r2SCAN+D3(BJ)-ATM gives RuNb5SiGe (P-4m2) (2 + 2 superlattice) a volume of 15.9 Å³ per atom.

BEEF-vdW gives Ir7Ni2CoFe2 (Cmmm) (1 + 1 superlattice) a net magnetic moment of 0.47 μB per atom.

DFT-r2SCAN gives Sc3C (R-3m) a density of states within about 0.4 eV of the Fermi level of 1.079 states/eV per atom.

r2SCAN-L predicts that AgYMgLi (I-4m2) (3 + 3 superlattice) (remark: doubtful: it includes the strain energy of another functional's geometry) has a formation energy of -0.08 eV per atom.

DFT-PBEsol predicts that SnInCo (P4/nbm) (2 + 2 superlattice) has a bulk modulus of 89 GPa.

DFT-PBEsol predicts that Cr2Ru2Fe2InGa (P-4m2) (1 + 1 superlattice) has a density of states within about 0.4 eV of the Fermi level of 1.002 states/eV per atom, a spin polarisation near the Fermi level of 69.09 % and a largest spin moment on one atom of 1.787 μB.

DFT-HSE06 predicts that CdHgMg4S2Te3Se (Cm) (1 + 1 superlattice) has a volume of 29.2 Å³ per atom.

r2SCAN-L predicts that CdAgNaSeS (P3m1) (1 + 1 superlattice) has a formation energy of -0.70 eV per atom.